sp²-bonded amorphous phase of BN, reaction B-N + H2S → B-SH + H-N of one molecule with one B-N bond, a single typical 1.42 Å bond between the attacked B (bound to 3 N) and the leaving N (bound to 3 B, angles to the bond 102° and 115°) by r2SCAN+rVV10 (remark: this method missed its lab check on reaction energies; the glass is a bond-switching model; the attacked bond doesn't fully break) => free energy of reaction (each gas at 1 bar, 25 °C) 1.44 eV, free energy of reaction (each gas at 1 bar, 400 °C) 2.12 eV, free energy of reaction (each gas at 1 bar, 900 °C) 2.99 eV
LaAlO3 glass, reaction Al-O + H2S → Al-SH + H-O of one molecule with one Al-O bond, at one 1.73 Å bond of the attacked AlO4 unit, selected for low transition-state energy, the leaving O bound to 2 Al and 1 La at 114° and 138° from the bond by r2SCAN+rVV10 (remark: this method missed its lab check on reaction energies; a learned potential made the glass; other bonds change too; the search is unsure in glasses with a metal; the attacked bond doesn't fully break; includes a lasting rearrangement of the glass) => free energy of reaction (each gas at 1 bar, 25 °C) 0.83 eV, free energy of reaction (each gas at 1 bar, 400 °C) 1.48 eV, free energy of reaction (each gas at 1 bar, 900 °C) 2.29 eV